First-principles data

Within DD-PBE0 on HSE06 geometries, a B substitutional paired with an interstitial Fe atom in c-silicon (charge +1, spin 2, about Cs symmetry, nucleus: Si with 1 B at 2.10 Å and 3 Si at 2.39 Å, 4.27 Å from the atom with the most spin) (remark: the isotropic part lacks core polarization) is found to have a ²⁹Si isotropic hf coupling (A_xx + A_yy + A_zz)/3 of -10.0 MHz and an A_dip(²⁹Si) (A∥ = A_iso + 2A_dip) of -1.14 MHz.